First-principles data

Formula & Theory & Remark & Substitution energy E_sub (Nb on the Ru site, elemental solid reference states) [eV] & Segregation energy relative to the equivalent site 4.4 Å below the surface (negative if this site is favored) [eV] \\
\hline
substitutional Nb impurity at a lattice site 0.3 Å beneath the (10-11) surface of Ru & RPBE on rescaled rev-vdW-DF2 geometries & the same calculation in rev-vdW-DF2 missed its lab check on pure metals & -0.67 & -0.07 \\